| formula | symmetry | theory | remark | result |
|---|---|---|---|---|
| TlSe-type InGaTe2 | I4/mcm | LDA | doubtful: it includes the strain energy of another functional's geometry | energy of formation -0.22 eV per atom |
| ordered Sc2Si1.5Ge0.5O7 | R-3m | HSE06 | - | volume 9.3 Å³ per atom |